First-principles data

Within r2SCAN+SOC, a vanadium atom occupying a W lattice site in Zr3WN6 (Cmc2_1, orthorhombic) (1 out of 4) (remark: doubtful: it includes the strain energy of another functional's geometry) is found to have a substitution energy of 0.2 eV.
A (11-20)-oriented slab of KYbS2 (ca. 8 Å thick, outermost potassium exchanged for cesium) was studied in HSE06 hybrid DFT (remark: 4f levels left out), where its electron affinity equals 1.4 eV.
TiFeAl2 (F-43m, cubic) was studied in ωB97X, where its theoretical band gap equals 5.0 eV.
Within r2SCAN meta-GGA, an YAuBi2(100) slab (P4/nmm, tetragonal) (9.2 Å thick) (remark: doubtful) is found to have a density of states within about 0.2 eV of the Fermi level of 0.492 states/eV per atom.
Within PET-OMAD-S (machine-learned potential), MgZn4Se4Te (Cm) (remark: without LO-TO splitting) is found to have a highest zone-center phonon of 285 cm-1.
Within DFT-LDA, an YRhIn(10-10) slab (P-62m, hexagonal) (6.4 Å thick) (remark: doubtful: it includes the strain energy of another functional's geometry) is found to have a surface energy of 1.6 J/m2.
Within PET-OMAD-S (machine-learned potential), a neutral S vacancy in MoTaS2Se2 (P-6m2) (24-atom cell, from the pure elements) (remark: doubtful: it includes the strain energy of another functional's geometry) is found to have a formation energy of 3.2 eV.
Within DFT (PBEsol), Mn_Fe in Nb2Fe3Si (P6_3/mmc, hexagonal) (1 out of 18) (remark: doubtful) is found to have a lattice constant a of 4.777 Å, a lattice constant c of 7.760 Å, a mean distance from the doped site to its 6 nearest neighbours of 2.401 Å and a change in volume per atom of 0.115 %.
Within HSE06 hybrid DFT, In substituting for Tl in MgTl2ZnF6 (P4/mmm) (12.5% In) is found to have a theoretical widest gap near the Fermi level of 3.929 eV and a theoretical gap between filled and empty levels of 3.929 eV.
Within DFT (PBEsol), Cd substituting for Al in Ga6AlAs5Sb2 (R3m) (1 in 4) (remark: doubtful: the moment doesn't fit the electron count, so bands are partly filled on this k-mesh) is found to have a net spin moment of the cell of 0.630 μB and a largest spin moment on one atom of 0.075 μB.
Cr_Cu in chalcopyrite copper aluminum sulfide (1 out of 10) was studied in r2SCAN meta-GGA, where its substitution energy equals 0.4 eV.
Within r2SCAN meta-GGA, Bi_Ge in Fe2Pt5Ge (Pbam, orthorhombic) (1 out of 4) is found to have a density of states within about 0.4 eV of the Fermi level of 0.767 states/eV per atom, a net spin moment of the cell of 0.002 μB and a largest spin moment on one atom of 3.385 μB.